Calculated properties

Compound  Symmetry  System  Theory  Remark  Result  measured
hexagonal ordered Ga₀.₂₅Sc₀.₇₅N  P6̄m2  -  PET-MAD-S 1.6+D3(BJ) (machine-learned potential)  -  enthalpy of formation -1.70 eV atom⁻¹  -
K2NiF4-type SnSr₂O₄  I4/mmm  -  PBEsol  -  volume 14.8 Å^3/atom  -
hexagonal ordered W₀.₅Mo₀.₅Te₂  P6̄m2  -3% biaxial strain in the (0001) plane  PBE0@PBE  -  theoretical E_gap 1.64 eV  -
monoclinic ordered Sn₀.₅Ge₀.₅O  P2₁/m  -  HSE06@PBE  -  theoretical direct gap E_g,dir 2.689 eV  -
monoclinic In₂GeSiO₇  Cm  -0.75% biaxial strain in the (100) plane  PBE  -  theoretical direct gap E_g,dir 2.307 eV  -
hexagonal Fe₃GeS₄O  P6̄m2  on the lattice of V3GeS4O  PBEsol  -  electronic density of states near the Fermi level (within about 0.2 eV) 1.069 states/eV per atom; spin polarization ratio near the Fermi energy -50.82 %; largest local magnetic moment (spin contribution) 3.194 μB  -
rhombohedral Bi₄Te₂Se  R3̄m  -0.8% uniaxial strain along [1-100]  PBE+D3(BJ)  -  volume 32.4 Å^3/atom  -
FeCoB  Amm2  +3% uniaxial strain along [100]  LAK  doubtful  volume 9.5 Å^3/atom  -
rutile (TiO₂)  -  +3% uniaxial strain along [001]  revPBE  -  theoretical E_gap 1.81 eV  unstrained TiO2 (rutile, P42/mnm): band gap = 2.9 eV (indirect)
rhombohedral ordered Mg₀.₅Cd₀.₅Se  R3m  -  PET-OMAD-S (machine-learned potential)  -  volume 27.1 Å^3/atom  -
orthorhombic Ag₂TaRu  Imm2  at 3 GPa  PBEsol  -  electronic density of states near the Fermi level (within about 0.2 eV) 0.526 states/eV per atom; average Fermi velocity 3.933 10⁵ m/s  -
Ti2SiGe  C2/m  -  optB88-vdW  -  electronic density of states near the Fermi level (within about 0.2 eV) 0.553 states/eV per atom; average Fermi velocity 3.329 10⁵ m/s  -